Simulation summary

Compound & Space group & System & Functional & Result \\
\hline
LiSrBi & Pnma & - & r²SCAN+rVV10 & volumetric mass density 5.88 g/cm³; energy relative to the most stable decomposition products -84 meV/atom; cohesive energy of the solid 3.05 eV atom⁻¹ \\
KNaThP2 & P-3m1 & (01-13) surface & r²SCAN+rVV10 & γ_surf 0.54 J/m^2 \\
L12 ScPd₃ & - & - & DFT-r2SCAN & volumetric mass density 9.63 g/cm³; energy relative to the most stable decomposition products -56 meV/atom; cohesive energy of the solid 4.94 eV atom⁻¹; total DOS at the Fermi energy 0.62 per eV per atom \\
ScCu4In & F-43m & - & DFT-r2SCAN & volumetric mass density 7.96 g/cm³; energy relative to the most stable decomposition products -62 meV/atom; cohesive energy of the solid 3.96 eV atom⁻¹; total DOS at the Fermi energy 0.07 per eV per atom \\
SmNi₂As₂ & I4/mmm & - & DFT-r2SCAN & cell volume per atom 16.3 Å3/atom \\
Ba₂PbUO₆ & P2₁/c & - & DFT-HSE06 & calculated E_gap 3.00 eV \\
Ac₂CuSiH₃ & R3m & - & DFT-r2SCAN & net spin moment 0.00 μB per atom \\
zinc imide & P2₁3 & - & DFT-r2SCAN & net spin moment 0.00 μB per atom \\
phosphorus-doped ZnTe with a dopant concentration of 10^17.65 cm⁻³, grown at 450 °C and anion share 0.35 & - & - & HSE (33% exact exchange) defect energies in mass action & log₁₀(p/cm⁻³) 17.56 \\
HgSb2F12 & R-3 & - & DFT-HSE06 & calculated E_gap 5.16 eV \\
ZnPtF₆ & R3̄ & - & DFT-r2SCAN & net spin moment 0.00 μB per atom \\
NbPtAu & P4/nmm & - & DFT-r2SCAN & cell volume per atom 16.6 Å3/atom \\